First-principles data

A substitutional C impurity at the N site neighboring O at an interstitial site (C_{N}–O_{i}) in β-Si3N4 (charge +1, Cs symmetry, local vibrational mode: the highest of 2, mainly a stretch of O-C) was studied in r2SCAN, where its fraction of the mode's kinetic energy localized on the defect's C atom equals 0.50, its fraction of the mode's kinetic energy localized on the defect's O atom equals 0.49 and its angle of the mode eigenvector to the crystallographic c axis at the defect's carbon atom equals 89 degrees.
a single gas-phase pair of neutral Rh and Ba atoms (zero of energy at infinitely separated atoms, lowest electronic state obtained) was studied in scalar-relativistic CCSD(T) (remark: not checked against measurements; less sure, as one determinant describes the pair poorly), where its interatomic potential energy U(r) at r = 0.7 Å equals 1116.4 eV, its interatomic potential energy U(r) at r = 2 Å equals -2.177 eV and its interatomic potential energy U(r) at r = 2.2 Å equals -3.028 eV.
Within r²SCAN + Landauer transport, the [1-210] symmetric tilt grain boundary with boundary plane (30-32) in hcp Re (remark: this method missed its lab check; may not be converged) is found to have a RA of 1.12 fΩ m², an electron reflection coefficient R (mean) of 56.6 % and a specific Landauer conductance (per unit area) of 0.5065 ×10¹⁵ S/m².
Sn-doped anatase TiO2 (3 Sn replacing Ti per 8 f.u.) (single stress-free SQS cell, P2, axes as in undistorted anatase, a ≤ b) was studied in PBEsol (remark: not checked against measurements), where its a-axis lattice constant equals 3.838 angstrom, its lattice constant b equals 3.838 angstrom, its c-axis lattice constant equals 10.024 angstrom and its cell volume per formula unit equals 36.91 Å3.
gaseous In(NCO)3 (name: tris(isocyanato)indium) was studied in binary-encounter-Bethe (BEB) theory on Hartree-Fock orbitals with an ωB97M-V threshold (remark: not checked against measurements), where its electron-impact TICS at 100 eV equals 14.9 Å², its electron-impact TICS at 200 eV equals 13.0 Å², its electron-impact TICS at 500 eV equals 8.28 Å² and its electron-impact TICS at 1000 eV equals 5.20 Å².
Within r2SCAN, a substitutional Mg impurity at the Ga site (Mg_{Ga}) in monoclinic Ga2O3 (4i lattice site, nearest-neighbour shell of 6 O atoms, mean separation 2.00 Å) is found to have a no. of unpaired electrons for defect charge 0 of 1 and a no. of unpaired electrons for defect charge -1 of 0.0.
Within r2SCAN, a substitutional Si impurity at the Ga site neighboring an In monovacancy (Si_{Ga}–V_{In}) in InGaZnO4 (No. 10) (Ga and Zn ordered in rows, charge -2, C1 symmetry, local vibrational mode: the highest of 4, mainly a stretch of O-Si) (remark: its lab check passed, but had no case like this) is found to have a harmonic wavenumber of 919 cm^-1, a harmonic LVM frequency ω with ³⁰Si instead of ²⁸Si as the defect Si atom of 910 cm^-1 and a harmonic LVM frequency with one ¹⁶O located 1.63 Å from the defect Si replaced by ¹⁸O of 885 cm^-1.
Within PBEsol ΔSCF on r²SCAN+rVV10 geometries, a C atom (in C9H9O3Ru; bonded to 2 H, C and Ru; C-C 1.42 Å, C-Ru 2.25 Å) of the adsorbed product of the step Ru(dmbd)(CO)3 → C9H9O3Ru* + H* (Ru(dmbd)(CO)3 dissociates at a C-H bond of one of the diene's methyls; dmbd = 2,3-dimethylbutadiene) on Ru(0001), with a quarter layer of O in hcp hollows (2×2) (coverage 0.99 per nm²) (remark: its lab check passed, but had no case like this; the product may have lower forms) is found to have a binding energy of the C 1s photoemission line (zero at the Fermi level, calibrated using one measured line) of 284.46 eV.
the cleavage of the Hf-O bond in HfF3-OSi(OH)3 (a model cluster for Hf silicate) by aqueous HCl (alternative to the lowest reaction path found, bond from metal to entering group formed first, 3 extra explicit waters, c(etchant) = 1 mol/L, etchant fragments already together) was studied in LC-ωPBE-D3(BJ)/SMD//B3LYP-D4 (remark: this method missed its lab check; the metal has fewer neighbors than in many solids, so may react far more easily than its film; the metal may hold too few waters; ωB97M-V's barriers on metals are below measured ones; forms with a further bridge, which can be much lower, were left out), where its ΔG‡ at 25 °C (maximum rise in G from the reactants or any prior minimum) equals 41.1 kJ mol⁻¹.
gaseous TaPhF4 (name: tetrafluoro(phenyl)tantalum) was studied in binary-encounter-Bethe (BEB) theory on Hartree-Fock orbitals with an ωB97M-V threshold (remark: not checked against measurements; Hartree-Fock's electronic state may differ from DFT's), where its k_ion (Maxwellian electrons, k_BT = 2 eV) equals 3.2e-16 m³/s, its k_ion (Maxwellian electrons, k_BT = 3 eV) equals 2.5e-15 m³/s, its k_ion (Maxwellian electrons, k_BT = 5 eV) equals 1.7e-14 m³/s and its k_ion (Maxwellian electrons, k_BT = 10 eV) equals 1e-13 m³/s.
the gas-phase reaction Ti(nBu)Cl3 → TiHCl3 + C4H8 (C4H8: 1-butene) was studied in CCSD(T)//PBE0-D3(BJ) (remark: not checked against measurements), where its reaction enthalpy at 298 K equals 144.0 kJ mol⁻¹.
a slab model of the monoclinic ZrO2 (011) surface (P21/c, free-standing, 12 cation layers) (pristine surface) was studied in PBEsol in Quantum ESPRESSO on r²SCAN+rVV10 geometries (remark: not checked against measurements), where its γ_surf (mean of both faces) equals 1.51 J m⁻².
the reaction Al(N(CH3)2)3* + CuCl* → Al(N(CH3)2)3Cl* + Cu* on Al-terminated θ-CuAl2(001) was studied in harmonic transition-state theory on RPBE//rev-vdW-DF2 (remark: the surface itself rearranges), where its log10 of the forward rate constant in site⁻¹ s⁻¹ at 200 °C and unit coverages equals 1.2, its log10 of the forward rate constant in site⁻¹ s⁻¹ at 300 °C and unit coverages equals 3.0, its log10 of the forward rate constant in site⁻¹ s⁻¹ at 400 °C and unit coverages equals 4.3 and its base-10 logarithm of the per-site reverse rate constant in s⁻¹ at 300 °C and unit coverages equals 6.6.
Within PBE0-D3(BJ)//ωB97X-D3(BJ), the gas-phase dissociation SiMe2(OSiH3) → SiMe(OSiH3) + CH3 (remark: not checked against measurements) is found to have a bond cleavage energy at 0 K of 2.46 eV.
gaseous GaBr3(NHMe2) (name: tribromo(dimethylamine)gallium) was studied in ωB97X-D3(BJ), where its distance from central Ga to ligand Br equals 2.297 angstrom, its r(Ga-N) equals 2.050 angstrom, its minimum bond angle θ(Br–Ga–Br) equals 115 degrees, its widest Br–Ga–Br angle equals 116 degrees and its ∠Br–Ga–N equals 102 degrees.
Within transition-state theory on r²SCAN+rVV10, the reaction Mo(PhEt)2 → Mo(PhEt)* + PhEt* (Mo(PhEt)2 = bis(ethylbenzene)molybdenum) at a full inhibitor layer of butanethiol (bound by BuSH → C4H9S* + ½ H2; 5.6 per nm²) on clean TiN(100) surface (supercell area 1.78 nm², p_gas = 10 Pa) (remark: not checked against measurements; a structure isn't fully relaxed; from a constrained structure, not a true saddle; its electronic state is in doubt; the inhibitors move aside, over an unknown barrier; the reference layer relaxed to a lower form; with estimated vibrations) is found to have a log10(A / s⁻¹) for the reaction from the adsorbed state at 250 °C of 12.8 and a log10(k/s⁻¹) from the adsorbed state at 250 °C of -82.6.